DFT results

Crystal  Symmetry  Case  Functional  Remark  Result
MoTe2  P63mc  -  r2SCAN+rVV10  -  E − E_2H 8.19 meV atom⁻¹
Ti2BaSrN4  P4mm  -  PBEsol  -  atomic volume 14.9 A^3/atom
AlPtZr  P-62m  -  r2SCAN  doubtful: it relaxed to a cell whose proportions differ from the given one's by over 8%; without LO-TO splitting  highest phonon wavenumber at q = 0 (without LO–TO splitting) 338 cm-1
Ga2InP3  I-4m2  -1.2% equibiaxial strain in (001)  PET-OMat-S (machine-learned potential)  -  lowest zone-centre optic mode frequency (negative when imaginary) 70.77 cm-1; average lattice thermal conductivity at 300 K 44.96 W/(m·K); lattice thermal conductivity perpendicular to the c axis at 300 K 50.83 W/(m·K); average κ_L at 300 K (isotopically pure) 46.86 W/(m·K)
K3HCl2  P-3m1  on the lattice of Rb3HCl2  r2SCAN  -  static dielectric constant 9.8
HgPb3Se2Te2  R3m  -  GFN1-xTB (tight binding)  -  atomic volume 27.2 A^3/atom
In5P4Sb  Cm  -  RS-DDH  -  calculated band gap 0.54 eV
ZrMg6Te8  Fm-3m  -  GW (G0W0@HSE06)  -  calculated minimum direct energy gap 1.232 eV